Simulation summary

When RhCrHf₂ [P4/mmm] is calculated with mTASK, the near-Fermi-level density of states (DOS, window half-width ≈ 0.2 eV) is 0.516 states/eV per atom, the mean magnitude of the group velocity on the Fermi surface is 3.601 10⁵ m/s, the spin polarization near the Fermi level is -40.21 % and the highest spin moment of any atom is 2.271 μB.

We ran PBEsol on SnRuLa₃ [Fmmm] and found that its near-Fermi-level density of states (DOS, window half-width ≈ 0.2 eV) is 1.036 states/eV per atom.